Computed values

Q: What does DFT-r2SCAN give for the (110) surface of galena (PbS) (Fm-3m) (18.8 Å thick film)?
A: The conduction band minimum below the vacuum level is 3.97 eV.
In the lab, PbS (Fm-3m) shows an electron affinity of 4.6 eV (300 K).

Task: estimate the DFT-PBE result for zinc at the lithium position (Zn_Li) in tetragonal LiFeAs (P4/nmm) (doped with 12.5% zinc) (remark: doubtful).
Answer: electronic density of states near the Fermi level (within about 0.4 eV) 0.597 states/eV per atom, spin polarization near E_F -13.64 %, total spin magnetic moment of the cell 2.915 Bohr magnetons and largest single-site spin moment (m_max) 1.296 Bohr magnetons

Q: What does SevenNet-l3i5 (machine-learned potential) give for fluorine at the oxygen position (F_O) in CaCl2-type GeO2 (Pnnm) ((100)-oriented, in-plane biaxial strain of -1%, 1 of 16 sites doped)?
A: The substitution energy is 0.24 eV.

Task: estimate the DFT-r2SCAN result for a neutral Sc vacancy (5-fold site) in Sc4Y2O9 (R3) (60-atom cell).
Answer: calculated widest gap in the density of states around E_F 2.931 eV and calculated HOMO-LUMO gap 0.750 eV